The reaction Br(g) → Br(surface) on Br-covered RuAl(110) at a coverage of 12.0 Br atoms/nm², starting from the clean surface (1.00 nm² surface cell) was studied in RPBE//r²SCAN+rVV10 (remark: r2SCAN+rVV10 missed its lab check; a rebuilt layer, which a real surface needn't reach; r2SCAN+rVV10's magnetism here may be an artefact), where its mean reaction energy (from zero up to this coverage) equals -2.23 eV.

The reaction HF(g) → F(surface) + 1/2 H2(g) on initially bare Si0.5Ge0.5(100), with buckled dimers (p(2×2)), after adsorbing 13.1 F per nm² (1.23 nm² surface cell) was studied in r²SCAN+rVV10 (remark: this method missed its lab check on metals; a rebuilt layer, which a real surface needn't reach; one random arrangement of the alloy), where its mean reaction energy (from zero up to this coverage) equals -1.60 eV.

Within HSE06//r²SCAN+rVV10, the reaction HCl(g) → HCl(surface, split or whole) on HCl-adsorbed α-quartz SiO2(0001) (2.8 molecules/nm², initially bare with Si–O–Si termination) (1.44 nm² surface cell) (remark: not checked against measurements; a rebuilt layer, which a real surface needn't reach) is found to have a mean reaction energy (from zero up to this coverage) of -0.55 eV and a mean reaction energy (from 1.4 per nm² up to this coverage) of -0.40 eV.

The reaction OH(surface) + HCl(g) → Cl(surface) + H2O(g) on chlorine-exchanged hydroxylated α-Al2O3(0001) (15.3 bridging OH nm⁻², 5.1 nm⁻² of them replaced by Cl) (1.37 nm² surface cell) was studied in RPA@PBEsol//r²SCAN+rVV10 (remark: not checked against measurements; a rebuilt layer, which a real surface needn't reach), where its mean reaction energy (from zero up to this coverage) equals 0.35 eV.

The reaction HCl(g) → HCl(surface, split or whole) on AlN(10-10), with one NH2 on each top Al and one H on each top N, after adsorbing 4.3 HCl per nm² (0.93 nm² cell) was studied in HSE06//r²SCAN+rVV10 (remark: not checked against measurements), where its mean reaction energy (from zero up to this coverage) equals -1.25 eV and its mean reaction energy (from 2.2 per nm² up to this coverage) equals -1.08 eV.

Within RPBE//r²SCAN+rVV10, the reaction HCl(g) → HCl(surface, split or whole) on initially bare anatase TiO2(101), after adsorbing 1.7 HCl per nm² (1.16 nm² cell) (remark: not checked against measurements) is found to have a mean reaction energy (from zero up to this coverage) of -0.45 eV and a mean reaction energy (from 0.9 per nm² up to this coverage) of -0.47 eV.

The reaction O(surface) + H2S(g) → S(surface) + H2O(g) on monoclinic ZrO2 with 10.5 S-for-O substitutions per nm² on its originally clean (-111) facet (1.33 nm² surface cell) was studied in RPBE//r²SCAN+rVV10 (remark: not checked against measurements; a rebuilt layer, which a real surface needn't reach), where its mean reaction energy (from zero up to this coverage) equals 0.54 eV and its mean reaction energy (from 6.8 per nm² up to this coverage) equals 0.79 eV.

Within r²SCAN+rVV10, the reaction OH(surface) + 1/2 F2(g) → F(surface) + 1/2 O2(g) + 1/2 H2(g) on hydroxylated monoclinic HfO2(-111) surface bearing 2.3 terminal OH/nm² and 2.3 bridging OH/nm², after 4.6 OH/nm² were substituted by F (1.31 nm² surface cell) (remark: not checked against measurements) is found to have a mean reaction energy (from zero up to this coverage) of -0.77 eV.

Within RPBE//r²SCAN+rVV10, the reaction HF(g) → F(surface) + 1/2 H2(g) on F-covered Al(100) at a coverage of 12.6 F atoms/nm², starting from the clean surface (1.27 nm² surface cell) (remark: r2SCAN+rVV10 missed its lab check; a rebuilt layer, which a real surface needn't reach) is found to have a mean reaction energy (from zero up to this coverage) of -1.52 eV.

The reaction O(surface) + 2 HBr(g) → 2 Br(surface) + H2O(g) on initially bare wurtzite ZnO(10-10) after substituting 2 Br for each of 6.0 O per nm² (1.34 nm² surface cell) was studied in HSE06//r²SCAN+rVV10 (remark: not checked against measurements), where its mean reaction energy (from zero up to this coverage) equals -1.99 eV and its mean reaction energy (from 4.5 per nm² up to this coverage) equals -1.14 eV.

Within r²SCAN+rVV10, the reaction O(g) → O(surface) on initially bare Cu(111), after adsorbing 27.3 O per nm² (0.66 nm² cell) (remark: this method missed its lab check; a rebuilt layer, which a real surface needn't reach) is found to have a mean reaction energy (from zero up to this coverage) of -4.33 eV.

The reaction Br(g) → Br(surface) on initially bare Au(100), after adsorbing 8.9 Br per nm² (1.34 nm² cell) was studied in RPBE//r²SCAN+rVV10 (remark: r2SCAN+rVV10 missed its lab check; a rebuilt layer, which a real surface needn't reach), where its mean reaction energy (from zero up to this coverage) equals -1.58 eV.

The reaction Cl(g) → Cl(surface) on Si(111) terminated with 1 ML Cl (one per top Si atom) and carrying an extra 6.9 Cl/nm² (1.15 nm² surface cell) was studied in r²SCAN+rVV10 (remark: this method missed its lab check on metals; a rebuilt layer, which a real surface needn't reach), where its mean reaction energy (from zero up to this coverage) equals -2.57 eV.

Within RPBE//r²SCAN+rVV10, the reaction HF(g) → F(surface) + 1/2 H2(g) on initially bare Ir(111), after adsorbing 7.9 F per nm² (0.76 nm² cell) (remark: r2SCAN+rVV10 missed its lab check) is found to have a mean reaction energy (from zero up to this coverage) of 0.61 eV.

The reaction HCl(g) → Cl(surface) + 1/2 H2(g) on initially bare InP(110), after adsorbing 1.4 Cl per nm² (1.47 nm² cell) was studied in RPBE//r²SCAN+rVV10 (remark: r2SCAN+rVV10 missed its lab check on metals), where its mean reaction energy (from zero up to this coverage) equals -0.40 eV.

Within r²SCAN+rVV10, the reaction NH2(surface) + HF(g) → F(surface) + NH3(g) on GaN(0001) with every outermost Ga singly capped (NH2:NH3 = 3:1), following NH2 → F ligand exchange at 1.0 nm⁻² (1.05 nm² surface cell) (remark: not checked against measurements; the polar slab has an unscreened field) is found to have a mean reaction energy (from zero up to this coverage) of -1.29 eV.